| Compound | Space group | System | Theory | Remark | Result |
|---|---|---|---|---|---|
| Sr3SiO5 | I4/mcm, #140 | p-type transport | r²SCAN + SOC | - | S at carrier concentration 1e+18 cm⁻³ and T = 600 K 830 uV/K; S at carrier concentration 1e+19 cm⁻³ and T = 600 K 631 uV/K; S at carrier concentration 1e+20 cm⁻³ and T = 600 K 433 uV/K; S at carrier concentration 1e+21 cm⁻³ and T = 600 K 233 uV/K |
| C14H16N14Zn | C2/m, #12 | p-type transport | r²SCAN + SOC | The holes are so heavy that they may hop rather than move in bands, which the calculation assumes | S at carrier concentration 1e+18 cm⁻³ and T = 600 K 748 uV/K; S at carrier concentration 1e+19 cm⁻³ and T = 600 K 550 uV/K; S at carrier concentration 1e+20 cm⁻³ and T = 600 K 351 uV/K; S at carrier concentration 1e+21 cm⁻³ and T = 600 K 145 uV/K |
| perovskite HoScO3 | - | electron transport | r²SCAN + SOC | - | S at carrier concentration 1e+18 cm⁻³ and T = 600 K -825 uV/K; S at carrier concentration 1e+19 cm⁻³ and T = 600 K -627 uV/K; S at carrier concentration 1e+20 cm⁻³ and T = 600 K -429 uV/K; S at carrier concentration 1e+21 cm⁻³ and T = 600 K -240 uV/K |
| Cs2Li3I5 | C2/m, #12 | electron transport | r²SCAN + SOC | - | S at carrier concentration 1e+18 cm⁻³ and T = 600 K -557 uV/K; S at carrier concentration 1e+19 cm⁻³ and T = 600 K -360 uV/K; S at carrier concentration 1e+20 cm⁻³ and T = 600 K -173 uV/K; S at carrier concentration 1e+21 cm⁻³ and T = 600 K -42 uV/K |
| La3SbN2 | Pmmn | electrons | r²SCAN + SOC | The undoped crystal's own electrons and holes change the coefficient by 10 μV/K or more up to 10¹⁸ per cm³ at 300 K, up to 10¹⁹ at 600 K and up to 10²⁰ at 900 K, and the second set's often at heavier doping and lower temperature too. Those values, of which some even have their sign reversed, hang on the gap, and on giving electrons and holes the same relaxation time. r2SCAN usually makes a gap too narrow. HSE06 gives these bands a gap of 0.25 eV | S at carrier concentration 1e+18 cm⁻³ and T = 600 K -11 uV/K; S at carrier concentration 1e+19 cm⁻³ and T = 600 K -144 uV/K; S at carrier concentration 1e+20 cm⁻³ and T = 600 K -106 uV/K |
| MgZn3F8 | Cm, #8 | p-type transport | r²SCAN + SOC | - | S at carrier concentration 1e+18 cm⁻³ and T = 600 K 763 uV/K; S at carrier concentration 1e+19 cm⁻³ and T = 600 K 565 uV/K; S at carrier concentration 1e+20 cm⁻³ and T = 600 K 366 uV/K; S at carrier concentration 1e+21 cm⁻³ and T = 600 K 169 uV/K |
| Ca2ZrTiSi2O10 | P-1, #2 | p-type transport | r²SCAN + SOC | - | S at carrier concentration 1e+18 cm⁻³ and T = 600 K 798 uV/K; S at carrier concentration 1e+19 cm⁻³ and T = 600 K 600 uV/K; S at carrier concentration 1e+20 cm⁻³ and T = 600 K 403 uV/K; S at carrier concentration 1e+21 cm⁻³ and T = 600 K 213 uV/K |
| stannite-type Cu2MgSnS4 | - | p-type transport | r²SCAN + SOC | The undoped crystal's own electrons and holes change the coefficient by 10 μV/K or more up to 10¹⁸ per cm³ at 600 K and up to 10¹⁹ at 900 K, and the second set's often at heavier doping and lower temperature too. Those values, of which some even have their sign reversed, hang on the gap, and on giving electrons and holes the same relaxation time. r2SCAN usually makes a gap too narrow. HSE06 gives these bands a gap of 1.47 eV | S at carrier concentration 1e+18 cm⁻³ and T = 600 K 626 uV/K; S at carrier concentration 1e+19 cm⁻³ and T = 600 K 512 uV/K; S at carrier concentration 1e+20 cm⁻³ and T = 600 K 320 uV/K; S at carrier concentration 1e+21 cm⁻³ and T = 600 K 151 uV/K |
| Hg5Te4Se | R3m, #160 | p-type transport | r²SCAN + SOC | The undoped crystal's own electrons and holes change the coefficient by 10 μV/K or more up to 10¹⁹ per cm³ at 300 K, up to 10²⁰ at 600 K and up to 10²⁰ at 900 K, and the second set's often at heavier doping and lower temperature too. Those values, of which some even have their sign reversed, hang on the overlap, and on giving electrons and holes the same relaxation time. r2SCAN can close a real gap. HSE06 gives these bands a gap of 0.01 eV | S at carrier concentration 1e+18 cm⁻³ and T = 600 K -19 uV/K; S at carrier concentration 1e+19 cm⁻³ and T = 600 K 18 uV/K; S at carrier concentration 1e+20 cm⁻³ and T = 600 K 125 uV/K; S at carrier concentration 1e+21 cm⁻³ and T = 600 K 49 uV/K |
| SrIrP | P2_13, #198 | electron transport | HSE06 + SOC | - | S at carrier concentration 1e+18 cm⁻³ and T = 600 K 8 uV/K; S at carrier concentration 1e+19 cm⁻³ and T = 600 K 8 uV/K; S at carrier concentration 1e+20 cm⁻³ and T = 600 K 8 uV/K; S at carrier concentration 1e+21 cm⁻³ and T = 600 K 5 uV/K |
| SrGeF6 | Fm-3m, #225 | electron transport | r²SCAN + SOC | - | S at carrier concentration 1e+18 cm⁻³ and T = 600 K -526 uV/K; S at carrier concentration 1e+19 cm⁻³ and T = 600 K -330 uV/K; S at carrier concentration 1e+20 cm⁻³ and T = 600 K -149 uV/K |
| RbY(SeO3)Cl2 | P-1, #2 | p-type transport | r²SCAN + SOC | The holes are so heavy that they may hop rather than move in bands, which the calculation assumes | S at carrier concentration 1e+18 cm⁻³ and T = 600 K 794 uV/K; S at carrier concentration 1e+19 cm⁻³ and T = 600 K 595 uV/K; S at carrier concentration 1e+20 cm⁻³ and T = 600 K 397 uV/K; S at carrier concentration 1e+21 cm⁻³ and T = 600 K 202 uV/K |
| CuTaO3 | R-3, #148 | electron transport | HSE06 + SOC | - | S at carrier concentration 1e+18 cm⁻³ and T = 600 K -811 uV/K; S at carrier concentration 1e+19 cm⁻³ and T = 600 K -613 uV/K; S at carrier concentration 1e+20 cm⁻³ and T = 600 K -414 uV/K; S at carrier concentration 1e+21 cm⁻³ and T = 600 K -215 uV/K |
| trirutile Al2TeO6 | - | electron transport | r²SCAN + SOC | - | S at carrier concentration 1e+18 cm⁻³ and T = 600 K -484 uV/K; S at carrier concentration 1e+19 cm⁻³ and T = 600 K -290 uV/K; S at carrier concentration 1e+20 cm⁻³ and T = 600 K -119 uV/K |
| alpha-GeSe | - | electron transport | r²SCAN + SOC | The undoped crystal's own electrons and holes change the coefficient by 10 μV/K or more up to 10¹⁸ per cm³ at 900 K, and the second set's often at heavier doping and lower temperature too. Those values hang on the gap, and on giving electrons and holes the same relaxation time. r2SCAN usually makes a gap too narrow. HSE06 gives these bands a gap of 1.34 eV | S at carrier concentration 1e+18 cm⁻³ and T = 600 K -592 uV/K; S at carrier concentration 1e+19 cm⁻³ and T = 600 K -397 uV/K; S at carrier concentration 1e+20 cm⁻³ and T = 600 K -225 uV/K; S at carrier concentration 1e+21 cm⁻³ and T = 600 K -87 uV/K |
| Li2Ti6O13 | C2/m, #12 | electron transport | r²SCAN + SOC | The electrons are so heavy that they may hop rather than move in bands, which the calculation assumes | S at carrier concentration 1e+18 cm⁻³ and T = 600 K -835 uV/K; S at carrier concentration 1e+19 cm⁻³ and T = 600 K -637 uV/K; S at carrier concentration 1e+20 cm⁻³ and T = 600 K -438 uV/K; S at carrier concentration 1e+21 cm⁻³ and T = 600 K -239 uV/K |
| double perovskite NaLa2TaO6 | - | p-type transport | r²SCAN + SOC | - | S at carrier concentration 1e+18 cm⁻³ and T = 600 K 812 uV/K; S at carrier concentration 1e+19 cm⁻³ and T = 600 K 614 uV/K; S at carrier concentration 1e+20 cm⁻³ and T = 600 K 415 uV/K; S at carrier concentration 1e+21 cm⁻³ and T = 600 K 216 uV/K |
| SnP2O7 | P-1, #2 | p-type transport | HSE06 + SOC | The holes are so heavy that they may hop rather than move in bands, which the calculation assumes | S at carrier concentration 1e+18 cm⁻³ and T = 600 K 808 uV/K; S at carrier concentration 1e+19 cm⁻³ and T = 600 K 609 uV/K; S at carrier concentration 1e+20 cm⁻³ and T = 600 K 411 uV/K; S at carrier concentration 1e+21 cm⁻³ and T = 600 K 217 uV/K |
| YBO3 | Cmcm, #63 | p-type transport | r²SCAN + SOC | - | S at carrier concentration 1e+18 cm⁻³ and T = 600 K 776 uV/K; S at carrier concentration 1e+19 cm⁻³ and T = 600 K 577 uV/K; S at carrier concentration 1e+20 cm⁻³ and T = 600 K 379 uV/K; S at carrier concentration 1e+21 cm⁻³ and T = 600 K 181 uV/K |
| BaGeTeO6 | P-31c, #163 | electron transport | r²SCAN + SOC | - | S at carrier concentration 1e+18 cm⁻³ and T = 600 K -497 uV/K; S at carrier concentration 1e+19 cm⁻³ and T = 600 K -302 uV/K; S at carrier concentration 1e+20 cm⁻³ and T = 600 K -130 uV/K |
| Nb2O3 | C2/c, #15 | p-type transport | r²SCAN + SOC | The undoped crystal's own electrons and holes change the coefficient by 10 μV/K or more up to 10²¹ per cm³ at 300 K, up to 10²¹ at 600 K and up to 10²¹ at 900 K, and the second set's often at heavier doping and lower temperature too. Those values, of which some even have their sign reversed, hang on the overlap, and on giving electrons and holes the same relaxation time. r2SCAN can close a real gap. HSE06 gives these bands no gap | S at carrier concentration 1e+18 cm⁻³ and T = 600 K 0 uV/K; S at carrier concentration 1e+19 cm⁻³ and T = 600 K 0 uV/K; S at carrier concentration 1e+20 cm⁻³ and T = 600 K 1 uV/K; S at carrier concentration 1e+21 cm⁻³ and T = 600 K 2 uV/K |
| Li3BP2O8 | P-1, #2 | p-type transport | HSE06 + SOC | The holes are so heavy that they may hop rather than move in bands, which the calculation assumes | S at carrier concentration 1e+18 cm⁻³ and T = 600 K 806 uV/K; S at carrier concentration 1e+19 cm⁻³ and T = 600 K 608 uV/K; S at carrier concentration 1e+20 cm⁻³ and T = 600 K 410 uV/K; S at carrier concentration 1e+21 cm⁻³ and T = 600 K 212 uV/K |
| Ge2SiO6 | C2/c, #15 | p-type transport | r²SCAN + SOC | - | S at carrier concentration 1e+18 cm⁻³ and T = 600 K 801 uV/K; S at carrier concentration 1e+19 cm⁻³ and T = 600 K 602 uV/K; S at carrier concentration 1e+20 cm⁻³ and T = 600 K 404 uV/K; S at carrier concentration 1e+21 cm⁻³ and T = 600 K 201 uV/K |
| Bi2O2(SO3) | P1, #1 | p-type transport | HSE06 + SOC | - | S at carrier concentration 1e+18 cm⁻³ and T = 600 K 607 uV/K; S at carrier concentration 1e+19 cm⁻³ and T = 600 K 409 uV/K; S at carrier concentration 1e+20 cm⁻³ and T = 600 K 220 uV/K; S at carrier concentration 1e+21 cm⁻³ and T = 600 K 84 uV/K |
| Ba2MgO3 | C2/c | electrons | HSE06 + SOC | - | S at carrier concentration 1e+18 cm⁻³ and T = 600 K -690 uV/K; S at carrier concentration 1e+19 cm⁻³ and T = 600 K -492 uV/K; S at carrier concentration 1e+20 cm⁻³ and T = 600 K -295 uV/K; S at carrier concentration 1e+21 cm⁻³ and T = 600 K -111 uV/K |
| α-Sr2V2O7 | P-1, #2 | p-type transport | r²SCAN + SOC | The holes are so heavy that they may hop rather than move in bands, which the calculation assumes | S at carrier concentration 1e+18 cm⁻³ and T = 600 K 830 uV/K; S at carrier concentration 1e+19 cm⁻³ and T = 600 K 631 uV/K; S at carrier concentration 1e+20 cm⁻³ and T = 600 K 433 uV/K; S at carrier concentration 1e+21 cm⁻³ and T = 600 K 236 uV/K |
| Nd2BiN | P4/nmm, #129 | p-type transport | r²SCAN + SOC | The undoped crystal's own electrons and holes change the coefficient by 10 μV/K or more up to 10²⁰ per cm³ at 300 K, up to 10²¹ at 600 K and up to 10²¹ at 900 K, and the second set's often at heavier doping and lower temperature too. Those values, of which some even have their sign reversed, hang on the overlap, and on giving electrons and holes the same relaxation time. r2SCAN can close a real gap. In the DFT code and without spin-orbit coupling, HSE06 gives these bands no gap | S at carrier concentration 1e+18 cm⁻³ and T = 600 K 3 uV/K; S at carrier concentration 1e+19 cm⁻³ and T = 600 K 4 uV/K; S at carrier concentration 1e+20 cm⁻³ and T = 600 K 13 uV/K; S at carrier concentration 1e+21 cm⁻³ and T = 600 K 48 uV/K |
| Mg2Nb2O7 | C2/m, #12 | p-type transport | HSE06 + SOC | - | S at carrier concentration 1e+18 cm⁻³ and T = 600 K 690 uV/K; S at carrier concentration 1e+19 cm⁻³ and T = 600 K 492 uV/K; S at carrier concentration 1e+20 cm⁻³ and T = 600 K 299 uV/K; S at carrier concentration 1e+21 cm⁻³ and T = 600 K 136 uV/K |
| C4H18Cl6Hg3N2O2S2 | P-1, #2 | electron transport | HSE06 + SOC | - | S at carrier concentration 1e+18 cm⁻³ and T = 600 K -613 uV/K; S at carrier concentration 1e+19 cm⁻³ and T = 600 K -415 uV/K; S at carrier concentration 1e+20 cm⁻³ and T = 600 K -222 uV/K; S at carrier concentration 1e+21 cm⁻³ and T = 600 K -52 uV/K |
| Pd3Bi2Se2 | C2/m, #12 | p-type transport | HSE06 + SOC | - | S at carrier concentration 1e+18 cm⁻³ and T = 600 K -8 uV/K; S at carrier concentration 1e+19 cm⁻³ and T = 600 K -8 uV/K; S at carrier concentration 1e+20 cm⁻³ and T = 600 K -8 uV/K; S at carrier concentration 1e+21 cm⁻³ and T = 600 K -13 uV/K |
| CsNa2Cl3·2H2O | C2/c, #15 | p-type transport | HSE06 + SOC | - | S at carrier concentration 1e+18 cm⁻³ and T = 600 K 760 uV/K; S at carrier concentration 1e+19 cm⁻³ and T = 600 K 561 uV/K; S at carrier concentration 1e+20 cm⁻³ and T = 600 K 362 uV/K; S at carrier concentration 1e+21 cm⁻³ and T = 600 K 154 uV/K |
| Ba3Te2Se | P-3m1 | holes | r²SCAN + SOC | - | S at carrier concentration 1e+18 cm⁻³ and T = 600 K 577 uV/K; S at carrier concentration 1e+19 cm⁻³ and T = 600 K 381 uV/K; S at carrier concentration 1e+20 cm⁻³ and T = 600 K 203 uV/K; S at carrier concentration 1e+21 cm⁻³ and T = 600 K 86 uV/K |